Task: estimate the r2SCAN+SOC result for Au$_2$RbPSe$_4$(010) surface [I222, #23] (slab thickness = 12.0 Å) (remark: doubtful: it includes the strain energy of another functional's geometry).
Answer: surface formation energy 0.11 J m⁻²

Task: estimate the r²SCAN result for PtCo$_2$W(100) surface [I-4m2, #119] (slab thickness = 7.3 Å).
Answer: D(E) averaged from about 0.2 eV below to about 0.2 eV above E$_F$ 0.740 states/eV per atom, spin polarisation near the Fermi level -12.62 % and maximum local spin moment 1.918 μB

Task: estimate the GW (G0W0@r2SCAN) result for neutral N$_\text{i}$ in H$_2$HgNCl [Pmma, #51] (periodic cell with 40 atoms).
Answer: calculated highest occupied to lowest unoccupied eigenvalue gap 2.894 eV

Task: estimate the HSE06 result for a (100) slab of tetraberyllium boride (Be$_4$B) [P4/nmm, #129] (slab thickness = 5.0 Å).
Answer: D(E) averaged from about 0.2 eV below to about 0.2 eV above E$_F$ 0.181 states/eV per atom

Q: What does r²SCAN give for a film with its surfaces parallel to the (101) planes of AlCu$_4$Sc$_5$ (t$_{film}$ ≈ 13 Å, surface ∥ parent {510}_cubic, outermost Cu → Pd) (remark: doubtful)?
A: The work function φ is 3.74 eV.

Task: estimate the HSE06 result for Au substituting for Cu (6-fold site) in Ni3Cu3S8 [R-3m] (1 in 6).
Answer: D(E) averaged from about 0.4 eV below to about 0.4 eV above E$_F$ 0.476 states/eV per atom

Q: What does LDA give for MoTaS$_3$Se [Cm, #8]?
A: The D(E) averaged from about 0.2 eV below to about 0.2 eV above E$_F$ is 0.507 states/eV per atom.

Task: estimate the HSE06 result for Ga$_2$SiS(110) surface [I-42d, #122] (slab thickness = 9.8 Å).
Answer: calculated band gap 1.47 eV

Task: estimate the r²SCAN result for Sn$_\text{Ga}$ in Ga$_2$Mo$_2$C [P6$_3$/mmc, #194] (1/16 substitution).
Answer: D(E) averaged from about 0.4 eV below to about 0.4 eV above E$_F$ 0.396 states/eV per atom

Q: What does HISS give for a free-standing 2D crystal of W$_4$TaS$_8$Se$_2$ [Cm, #8] (thickness 1 layer)?
A: The D(E) averaged from about 0.2 eV below to about 0.2 eV above E$_F$ is 0.152 states/eV per atom.

Q: What does rev-vdW-DF2 give for PdRu$_2$Hf$_3$(110) surface [P4/mmm, #123] (slab thickness = 9.0 Å) (remark: doubtful: it includes the strain energy of another functional's geometry)?
A: The surface formation energy is 2.16 J m⁻².

Task: estimate the SevenNet-0 (machine-learned potential) result for Pd$_3$Mo(100) surface [I4/mmm, #139] (slab thickness = 5.7 Å).
Answer: surface formation energy 2.02 J m⁻²

Task: estimate the r2SCAN+D3(BJ) result for Lu$_4$Ca$_3$O$_9$ [R3, #146].
Answer: direction-averaged optical dielectric constant 3.721 and direction-averaged n(0) 1.929

Q: What does HSE06 give for the (110) surface of ScAuAg [I4mm] (12.4 Å film)?
A: The D(E) averaged from about 0.2 eV below to about 0.2 eV above E$_F$ is 0.404 states/eV per atom.

Q: What does GGA-PBEsol give for CdMgS$_2$(110) surface [Pmc2$_1$, #26] (slab thickness = 14.1 Å)?
A: The conduction band minimum below the vacuum level is 4.07 eV.

Q: What does r2SCAN+D3(BJ)+SOC give for AlAuNb [P-6m2, #187]?
A: The D(E) averaged from about 0.4 eV below to about 0.4 eV above E$_F$ is 0.581 states/eV per atom.